Calculated properties

ScZr2Zn5 in I4/mmm, (100) surface, 11.1 Å film / BEEF-vdW / WF 4.14 eV
(100)-oriented CaCuSn surface in P4/nmm, 4.4 Å thick / HSE06 hybrid DFT (remark: doubtful: it includes the strain energy of another functional's geometry) / surface energy σ 0.80 J/m2
LaCoNiP2 in I-4m2 / BEEF-vdW / theoretical E_gap 0.00 eV
1T-SiTe2, C_Si defect, 1/9 substitution / r²SCAN+D3(BJ) / cell parameter a 3.768 angstrom / c 6.656 angstrom / avg. dopant–NN distance (6 neighbors) 2.937 angstrom / ΔV/V (per-atom volumes) -1.843 %
Ti5Al2C2N in R-3m, Nb_Ti defect (next to 3 C), 1/20 substitution / HISS / average DOS within approximately ±0.4 eV of the Fermi level 0.275 states/eV per atom
Mg13Co in C2/m, neutral V_Mg defect (site 2 of 5), supercell of 28 atoms, under magnesium-rich conditions / DFT (PBEsol) / energy of formation 0.87 eV
K2NaLiTe2 in P-4m2 / r2SCAN meta-GGA / cell parameter a 4.956 angstrom / c 7.999 angstrom
Sc2RuCo in P4/mmm / HSE06 hybrid DFT / average DOS within approximately ±0.2 eV of the Fermi level 0.317 states/eV per atom
(10-10)-oriented Sc4Ni2ZnGa surface in R-3m, 6.6 Å thick / r2SCAN meta-GGA / theoretical E_gap 0.00 eV
(010)-oriented Mg2FeGa3 surface in Cmcm, 8.5 Å thick / HSE06 hybrid DFT / theoretical E_gap 0.00 eV
SnGeS3 in P2_1/c, atomically thin sheet, 1-layer / r²SCAN+rVV10 / E_vac − E_VBM 5.90 eV
(100)-oriented CaRh2GaGe surface in I4mm, 10.4 Å thick / r2SCAN meta-GGA / average nearest-neighbor distance ⟨d_NN⟩ 2.557 angstrom / separation of the film's two opposite outermost atomic planes 8.620 angstrom / shortest nearest-neighbor distance 2.369 angstrom